Task: estimate the r2SCAN-D4//ωB97X-D3(BJ) result for the reaction As(OH)2(g) + e⁻ → As(OH)⁺(g) + OH(g) + 2e⁻ (remark: not checked against measurements).
Answer: thermochemical threshold at 0 K 12.01 eV

Task: estimate the ωB97M-V//ωB97X-D3(BJ) result for the gas-phase EI fragmentation MoF2(OH) + e⁻ → [MoF(OH)]⁺ + F + 2e⁻ (remark: not checked against measurements).
Answer: thermochemical threshold at 0 K 13.38 eV

Task: estimate the B2GP-PLYP-D3(BJ)//ωB97X-D3(BJ) result for the gas-phase dissociative ionization e⁻ + Mo(NtBu)2Me → Mo(NtBu)Me + NtBu⁺ (rearranged) + 2 e⁻ (remark: not checked against measurements; the double hybrid and the other functionals disagree).
Answer: thermochemical threshold at 0 K 11.35 eV

Q: What does PBE0-D3(BJ)//ωB97X-D3(BJ) give for the gas-phase ion-pair formation e⁻ + AlH2(NHMe) → AlH2⁻ + NHMe⁺ (rearranged) + e⁻ (remark: not checked against measurements)?
A: The thermochemical threshold at 0 K is 9.22 eV.